Q: What does HSE give for Ba2B3S6F [P-6]?
A: The net magnetic moment is 0.00 μB/atom.

Q: What does r2SCAN+rVV10 give for chalcopyrite ZnGeAs2?
A: The density is 5.37 g/cm³, the energy above competing phases is -65 meV/atom and the cohesive energy is 3.18 eV/atom.
In the lab, ZnGeAs2 (I-42d) shows a density of 5.32 g/cm³ (chalcopyrite).

Task: estimate the anisotropic Eliashberg theory in PBEsol result for Zr2Ti2Cu3 [P6/mmm].
Answer: superconducting temperature by anisotropic Eliashberg theory 8.6 K

Task: estimate the r2SCAN+rVV10 result for Li3LaI6 [C2/m].
Answer: formation energy -1.49 eV/atom

Task: estimate the r2SCAN+rVV10 result for InSbTe3 [P3m1].
Answer: formation energy -0.26 eV/atom

Q: What does r²SCAN give for layered LiNbO2?
A: The hole mass in the heaviest direction is 2.00 mₑ, the holes' distance to the next band at their edge is 0.44 eV, the electrons' least distance to the next band, among the states near their edge is 0.00 eV, the holes' least distance to the next band, among the states near their edge is 0.18 eV, the distance from the electrons' edge to the other spin's is 0.00 eV and the distance from the holes' edge to the other spin's is 0.00 eV.

Task: estimate the r²SCAN result for Pd5GaAs [P4/mmm].
Answer: width of the hyperbolic range of photon energy 0.00 eV, chroma C* 6, lightness L* 85, redness a* -1, yellowness b* 6 and least plasma energy over polarisations 2.97 eV

Q: What does r²SCAN give for ScRh3Ir2 [P-3m1]?
A: The mean absorption of a small sphere in water from 700 to 1350 nm is 2.2 μm² per μm³ and the mean absorption of a small sphere in water from 400 to 700 nm is 11.5 μm² per μm³.